Computed values

SevenNet-0 (machine-learned potential) gives HfZr3O8 in I-42m a highest zone-centre vibration of the computed cell of 677.8 cm⁻¹ and an energy of mixing from HfO2 and ZrO2 in the P42/nmc structure of -0.430 meV/atom.
PET-OMat-S+D3(BJ) (machine-learned potential) predicts that Cl6 Cs1 Rb1 Sc1 Tl1 in No. 216 has a highest zone-centre vibration of the computed cell of 293.4 cm⁻¹.
r2SCAN meta-GGA predicts that Al1 Ga1 In1 O6 Sc1 in No. 146 has a highest zone-centre vibration of the computed cell of 680.3 cm⁻¹ and an energy of mixing from ScGaAl2O6 and ScGaIn2O6 in the R3 structure of 11.74 meV/atom.
SevenNet-l3i5+D3(BJ) (machine-learned potential) predicts that Hf2 O8 Si1 Ti1 in No. 119 has a highest zone-centre vibration of the computed cell of 944.5 cm⁻¹ and an energy of mixing from HfSiO4 and HfTiO4 in the I41/amd structure of 4.046 meV/atom.